Relaxed structures from a DFT study of the etch step (*Ge)2(*SiH)Ge• + FNO(g) → (*Ge)2(*SiH)GeF + NO(g) (the dangling bond taking F from FNO) on Si0.5Ge0.5(100)-(2×1), with one H on each dimer atom

They can include metastable forms, forms that only their symmetry keeps from distorting, and reference structures, such as a clean host or a free molecule. Many lattices were held, and may come from another functional. Learned potentials proposed many of the starting structures, and made any amorphous part.

A slab (1 F, 28 Ge, 23 H, 1 N, 1 O and 28 Si atoms, net moment 1 μB), relaxed in r2SCAN+rVV10 with the first 32 atoms held:
82
Lattice="11.0667 0 0 0 11.0667 0 0 0 27.5" pbc="T T F"
H 3.598 0.842 6.015
H 9.121 0.841 6.005
H 4.704 1.916 6.021
H 10.257 1.954 6.036
H 0.807 3.582 6.037
H 6.372 3.599 6.017
H 1.93 4.685 6.029
H 7.483 4.721 6.046
H 9.133 6.326 6.044
H 3.584 6.371 6
H 4.724 7.489 6.036
H 10.237 7.505 6.044
H 0.831 9.102 6.049
H 6.342 9.119 6.042
H 1.928 10.234 6.017
H 7.467 10.225 6.018
Ge 2.767 0 6.959
Ge 8.3 0 6.959
Si 0 2.767 6.959
Ge 5.533 2.767 6.959
Ge 2.767 5.533 6.959
Si 8.3 5.533 6.959
Si 0 8.3 6.959
Si 5.533 8.3 6.959
Si 1.383 1.383 8.343
Ge 6.917 1.383 8.343
Si 4.15 4.15 8.343
Ge 9.683 4.15 8.343
Si 1.383 6.917 8.343
Si 6.917 6.917 8.343
Ge 4.15 9.683 8.343
Ge 9.683 9.683 8.343
Si 2.725 2.806 9.672
Si 0.053 5.51 9.704
Ge 5.532 5.534 9.726
Ge 2.753 8.281 9.747
Si 8.257 8.297 9.688
Si 5.551 11.047 9.718
Ge 0 0.045 9.765
Ge 8.334 2.741 9.792
Ge 4.115 1.382 10.993
Ge 9.667 6.897 10.993
Si 1.365 4.119 11.131
Si 6.936 4.165 11.07
Si 1.398 9.705 11.069
Si 9.721 1.402 11.236
Ge 4.158 6.918 11.231
Ge 6.906 9.663 11.169
Ge 5.533 2.779 12.378
Si 8.273 5.547 12.373
Ge 11.05 8.327 12.375
Si 2.764 11.059 12.374
Si 0.047 2.759 12.588
Ge 2.715 5.486 12.617
Si 5.533 8.312 12.646
Ge 8.35 11.051 12.635
Si 1.457 1.286 13.849
Si 4.079 9.773 13.845
Ge 6.82 1.402 13.938
Ge 9.659 4.245 13.865
Si 6.982 6.855 13.851
Ge 1.281 6.981 13.939
Si 9.783 9.612 13.93
Ge 4.21 4.08 13.96
Si 4.989 0.441 15.132
Ge 7.735 3.348 15.093
Si 6.031 5.117 15.121
Ge 8.789 7.793 15.14
Ge 2.268 8.867 15.135
Si 0.513 10.583 15.091
Ge 3.264 2.175 15.171
Si 10.519 6.063 15.162
N 10.972 2.704 16.258
H 5.35 0.019 16.515
H 5.729 5.491 16.532
H 0.18 10.956 16.495
H 2.86 2.514 16.622
H 10.856 5.681 16.561
H 8.355 8.163 16.575
H 2.672 8.525 16.587
F 8.133 2.996 16.783
O 11.003 2.81 17.403

A slab (1 F, 28 Ge, 23 H, 1 N, 1 O and 28 Si atoms, net moment 1 μB), relaxed in r2SCAN+rVV10 with the first 32 atoms held:
82
Lattice="11.0667 0 0 0 11.0667 0 0 0 27.5" pbc="T T F"
H 3.598 0.842 6.015
H 9.121 0.841 6.005
H 4.704 1.916 6.021
H 10.257 1.954 6.036
H 0.807 3.582 6.037
H 6.372 3.599 6.017
H 1.93 4.685 6.029
H 7.483 4.721 6.046
H 9.133 6.326 6.044
H 3.584 6.371 6
H 4.724 7.489 6.036
H 10.237 7.505 6.044
H 0.831 9.102 6.049
H 6.342 9.119 6.042
H 1.928 10.234 6.017
H 7.467 10.225 6.018
Ge 2.767 0 6.959
Ge 8.3 0 6.959
Si 0 2.767 6.959
Ge 5.533 2.767 6.959
Ge 2.767 5.533 6.959
Si 8.3 5.533 6.959
Si 0 8.3 6.959
Si 5.533 8.3 6.959
Si 1.383 1.383 8.343
Ge 6.917 1.383 8.343
Si 4.15 4.15 8.343
Ge 9.683 4.15 8.343
Si 1.383 6.917 8.343
Si 6.917 6.917 8.343
Ge 4.15 9.683 8.343
Ge 9.683 9.683 8.343
Si 2.725 2.807 9.673
Si 0.055 5.509 9.706
Ge 5.529 5.536 9.724
Ge 2.752 8.281 9.748
Si 8.256 8.301 9.683
Si 5.55 11.047 9.721
Ge 0 0.044 9.765
Ge 8.335 2.739 9.793
Ge 4.11 1.379 10.996
Ge 9.671 6.91 10.983
Si 1.368 4.118 11.136
Si 6.934 4.168 11.064
Si 1.399 9.706 11.071
Si 9.72 1.398 11.238
Ge 4.159 6.92 11.232
Ge 6.906 9.658 11.172
Ge 5.532 2.781 12.376
Si 8.27 5.562 12.351
Ge 11.052 8.329 12.379
Si 2.757 11.061 12.383
Si 0.05 2.751 12.589
Ge 2.72 5.487 12.621
Ge 8.357 11.037 12.638
Si 5.533 8.311 12.654
Ge 9.664 4.263 13.822
Si 4.074 9.771 13.85
Si 1.445 1.277 13.864
Ge 6.808 1.377 13.926
Si 6.988 6.851 13.853
Ge 1.282 6.978 13.94
Si 9.79 9.607 13.946
Ge 4.207 4.07 13.966
Ge 7.74 3.354 14.997
Si 4.974 0.444 15.141
Si 6.035 5.107 15.123
Ge 8.798 7.78 15.145
Ge 2.26 8.866 15.139
Si 0.507 10.585 15.122
Ge 3.245 2.175 15.182
Si 10.522 6.046 15.161
F 10.345 2.352 16.229
H 5.351 0.028 16.522
H 10.861 5.623 16.548
H 0.19 10.939 16.529
H 2.834 2.53 16.625
H 5.778 5.447 16.552
H 8.359 8.144 16.58
H 2.681 8.51 16.583
O 8.272 2.965 16.849
N 9.065 2.007 17.028

A slab (1 F, 28 Ge, 23 H, 1 N, 1 O and 28 Si atoms, net moment 1 μB), relaxed in r2SCAN+rVV10 with the first 32 atoms held:
82
Lattice="11.0667 0 0 0 11.0667 0 0 0 27.5" pbc="T T F"
H 3.598 0.842 6.015
H 9.121 0.841 6.005
H 4.704 1.916 6.021
H 10.257 1.954 6.036
H 0.807 3.582 6.037
H 6.372 3.599 6.017
H 1.93 4.685 6.029
H 7.483 4.721 6.046
H 9.133 6.326 6.044
H 3.584 6.371 6
H 4.724 7.489 6.036
H 10.237 7.505 6.044
H 0.831 9.102 6.049
H 6.342 9.119 6.042
H 1.928 10.234 6.017
H 7.467 10.225 6.018
Ge 2.767 0 6.959
Ge 8.3 0 6.959
Si 0 2.767 6.959
Ge 5.533 2.767 6.959
Ge 2.767 5.533 6.959
Si 8.3 5.533 6.959
Si 0 8.3 6.959
Si 5.533 8.3 6.959
Si 1.383 1.383 8.343
Ge 6.917 1.383 8.343
Si 4.15 4.15 8.343
Ge 9.683 4.15 8.343
Si 1.383 6.917 8.343
Si 6.917 6.917 8.343
Ge 4.15 9.683 8.343
Ge 9.683 9.683 8.343
Si 2.725 2.807 9.672
Si 0.053 5.511 9.705
Ge 5.532 5.534 9.726
Ge 2.753 8.281 9.747
Si 8.257 8.299 9.687
Si 5.55 11.047 9.718
Ge 11.065 0.046 9.764
Ge 8.334 2.742 9.792
Ge 4.114 1.384 10.993
Ge 9.666 6.9 10.992
Si 1.366 4.12 11.13
Si 6.936 4.166 11.069
Si 1.396 9.706 11.067
Si 9.72 1.403 11.237
Ge 4.159 6.92 11.23
Ge 6.907 9.663 11.169
Ge 5.535 2.778 12.378
Si 8.272 5.549 12.37
Ge 11.05 8.327 12.374
Si 2.763 11.059 12.372
Si 0.047 2.761 12.588
Ge 2.717 5.486 12.615
Si 5.535 8.312 12.646
Ge 8.348 11.053 12.636
Si 1.454 1.284 13.849
Si 4.078 9.772 13.844
Ge 6.82 1.403 13.94
Ge 9.658 4.248 13.86
Si 6.981 6.853 13.851
Ge 1.282 6.98 13.936
Si 9.782 9.612 13.929
Ge 4.211 4.08 13.956
Si 4.988 0.441 15.13
Ge 7.74 3.35 15.093
Si 6.031 5.115 15.119
Ge 8.79 7.792 15.138
Ge 2.267 8.866 15.132
Si 0.511 10.583 15.093
Ge 3.265 2.175 15.167
Si 10.52 6.064 15.159
N 11.04 2.751 16.239
H 5.344 0.024 16.515
H 5.731 5.485 16.532
H 0.181 10.953 16.498
H 2.869 2.514 16.619
H 10.854 5.685 16.56
H 8.36 8.157 16.575
H 2.673 8.521 16.583
F 8.15 3.007 16.782
O 11.022 2.776 17.389

A slab (1 F, 28 Ge, 23 H, 1 N, 1 O and 28 Si atoms, net moment 1 μB), relaxed in r2SCAN+rVV10 with the first 32 atoms held:
82
Lattice="11.0667 0 0 0 11.0667 0 0 0 27.5" pbc="T T F"
H 3.598 0.842 6.015
H 9.121 0.841 6.005
H 4.704 1.916 6.021
H 10.257 1.954 6.036
H 0.807 3.582 6.037
H 6.372 3.599 6.017
H 1.93 4.685 6.029
H 7.483 4.721 6.046
H 9.133 6.326 6.044
H 3.584 6.371 6
H 4.724 7.489 6.036
H 10.237 7.505 6.044
H 0.831 9.102 6.049
H 6.342 9.119 6.042
H 1.928 10.234 6.017
H 7.467 10.225 6.018
Ge 2.767 0 6.959
Ge 8.3 0 6.959
Si 0 2.767 6.959
Ge 5.533 2.767 6.959
Ge 2.767 5.533 6.959
Si 8.3 5.533 6.959
Si 0 8.3 6.959
Si 5.533 8.3 6.959
Si 1.383 1.383 8.343
Ge 6.917 1.383 8.343
Si 4.15 4.15 8.343
Ge 9.683 4.15 8.343
Si 1.383 6.917 8.343
Si 6.917 6.917 8.343
Ge 4.15 9.683 8.343
Ge 9.683 9.683 8.343
Si 2.725 2.808 9.673
Si 0.054 5.511 9.704
Ge 5.532 5.533 9.726
Ge 2.753 8.28 9.746
Si 8.256 8.299 9.688
Si 5.55 11.049 9.718
Ge 11.064 0.047 9.764
Ge 8.332 2.741 9.792
Ge 4.114 1.384 10.994
Ge 9.665 6.899 10.991
Si 1.368 4.124 11.132
Si 6.933 4.163 11.071
Si 1.394 9.703 11.062
Si 9.714 1.399 11.237
Ge 4.158 6.917 11.23
Ge 6.903 9.664 11.17
Ge 5.532 2.777 12.386
Si 8.274 5.546 12.367
Ge 11.049 8.328 12.373
Si 2.761 11.054 12.365
Si 0.045 2.759 12.579
Ge 2.719 5.488 12.624
Si 5.533 8.309 12.646
Ge 8.342 11.05 12.641
Si 1.452 1.281 13.831
Si 6.982 6.848 13.847
Si 4.071 9.769 13.84
Ge 9.657 4.244 13.855
Ge 1.278 6.983 13.939
Si 9.779 9.608 13.929
Ge 6.813 1.4 13.952
Ge 4.209 4.076 13.972
Si 4.975 0.431 15.132
Ge 7.746 3.347 15.097
Si 6.036 5.113 15.125
Ge 8.788 7.786 15.138
Ge 2.257 8.874 15.136
Si 0.502 10.595 15.088
Ge 3.25 2.166 15.17
Si 10.519 6.056 15.16
H 5.743 5.524 16.527
H 0.163 11.011 16.479
H 5.331 11.062 16.511
H 2.801 2.504 16.609
H 10.863 5.653 16.552
H 8.353 8.16 16.572
H 2.668 8.528 16.585
F 8.219 2.996 16.772
N 5.638 2.712 17.595
O 5.467 3.407 18.494
